Computed values

Compound & Case & Method & Remark & Result \\
\hline
a-InGaZnO$_4$ (cooling rate 3 K/ps) & O atom (neighbours Ga at 1.97 Å (which has 3 O), In at 2.20 Å (5 O), In at 2.23 Å (4 O), In at 2.37 Å (6 O); 2.64 Å from the defect) at an O vacancy (charge +1; the missing O was bonded to 1 In, 1 Ga and 2 Zn; nearest metals Ga at 1.8 Å, Zn at 1.9 Å, In at 2.5 Å, Zn at 2.8 Å and Ga at 3.6 Å) & r2SCAN & a learned potential made the glass; it may ionize in a larger cell; this form is never the stable one in HSE06 & net s spin on the atom (in its PAW sphere) 0.010 electrons; net p spin on the atom (in its PAW sphere) 0.041 electrons \\
Ga$_2$O$_3$ in the amorphous phase & Ga atom (neighbours O at 1.84, 1.85, 1.87 and 1.91 Å; nearest metal Ga at 3.20 Å; 4.09 Å from the defect) at an O vacancy (charge +1; the missing O was bonded to 4 Ga; nearest metals Ga at 1.7 Å, Ga at 2.1 Å, Ga at 2.2 Å, Ga at 2.3 Å and Ga at 3.3 Å) & HSE06 on r2SCAN geometries & a learned potential made the glass; this form is never the stable one in HSE06 & net s spin on the atom (in its PAW sphere) 0.006 electrons; net p spin on the atom (in its PAW sphere) 0.005 electrons; net d spin on the atom (in its PAW sphere) 0.001 electrons \\
amorphous oxide with a metal composition of In:Ga:Zn = 4:2:3 & O atom (neighbours Ga at 1.81 Å (which has 3 O), In at 2.05 Å (6 O), In at 2.11 Å (5 O); 2.64 Å from the defect) at an O vacancy (charge +1; the missing O was bonded to 1 In, 1 Ga and 1 Zn; nearest metals Ga at 1.7 Å, Zn at 1.9 Å, In at 2.1 Å, In at 3.2 Å and Ga at 3.3 Å) & LAK on r2SCAN geometries & a learned potential made the glass; this form is never the stable one in HSE06 & net s spin on the atom (in its PAW sphere) 0.005 electrons; net p spin on the atom (in its PAW sphere) 0.074 electrons \\
amorphous oxide with a metal composition of In:Ga:Zn = 1:1:2 & O atom (neighbours Ga at 1.83 Å (which has 3 O), Zn at 1.94 Å (4 O), Zn at 1.97 Å (4 O); 2.73 Å from the defect) at an O vacancy (charge +1; the missing O was bonded to 1 In, 1 Ga and 2 Zn; nearest metals Zn at 1.8 Å, Ga at 1.9 Å, In at 2.2 Å, Zn at 2.4 Å and In at 3.4 Å) & HSE06 on r2SCAN geometries & a learned potential made the glass; it may ionize in a larger cell; this form is never the stable one in HSE06 & net s spin on the atom (in its PAW sphere) 0.006 electrons; net p spin on the atom (in its PAW sphere) 0.056 electrons \\
amorphous oxide with a metal composition of In:Ga:Zn = 1:4:1 & O atom (neighbours Zn at 1.98 Å (which has 4 O), In at 2.08 Å (5 O), In at 2.14 Å (6 O); 3.71 Å from the defect) at an O vacancy holding one H (charge 0; as H on metal; the missing O was bonded to 3 Ga; nearest metals Ga at 1.8 Å, Ga at 2.0 Å, Ga at 2.3 Å, In at 2.9 Å and Zn at 3.1 Å) & HSE06 on r2SCAN geometries & a learned potential made the glass; the structure isn't a minimum in HSE06; this form is never the stable one in HSE06 & net s spin on the atom (in its PAW sphere) 0.007 electrons; net p spin on the atom (in its PAW sphere) 0.072 electrons \\